{"compound": "cubic NF₃", "space_group": "Fd-3, No. 203", "system": "element: F", "method": "BSE on r²SCAN", "BSE core-exciton binding energy of the first F K-edge peak [eV]": 9.2, "linear dichroism in F K-edge XAS [Mb]": 0.00}